Computed values

Compound & Space group & Case & Functional & Result \\
\hline
Ag3Zn3Al2 & C2/m & (010) surface, 4.6 Å film & DFT (PBEsol) & γ$_{surf}$ 0.89 J m-2 \\
YIrSi & Pnma & Hf substituting for Y, 12.5% Hf & r2SCAN meta-GGA & length of lattice vector a 6.799 Å; b-axis lattice constant 4.187 Å; c-axis lattice parameter 7.433 Å; average distance from the dopant site to its 16 nearest neighbors 3.137 Å; relative change in volume per atom -1.538 % \\
(010) Sc$_{6}$Ir$_{5}$Pt surface & Cmmm & 6.6 Å slab & r2SCAN meta-GGA & work function φ 4.24 eV \\
Mn$_{4}$Fe$_{2}$PtNi$_{3}$ & P4mm & - & DFT (PBEsol) & atomic volume 11.4 Å³/atom \\